First-principles data

compound; space group; theory; remark; result
Ag3Ge5As4P2 (101); I-42m, no. 121; DFT (r2SCAN); may be polar; surface energy 0.87 J/m²
Hf2NbMo2C4H; C2/m, no. 12; DFT-PBEsol; -; "shear modulus 162 GPa; Young's modulus 403 GPa"